First-principles data

| Crystal | Symmetry | Theory | Calculated smallest direct gap [eV] |
|---|---|---|---|
| GeN4Si2 | No. 11 | PBEsol+D3 | 3.805 |